DFT results

tetragonal Li2SiSrTe4 (space group I-42m, No. 121), +1.6% (001) biaxial strain by MACE-MPA-0 (machine-learned potential) => lowest ω_opt(Γ) (< 0 if imaginary) 37.93 cm^-1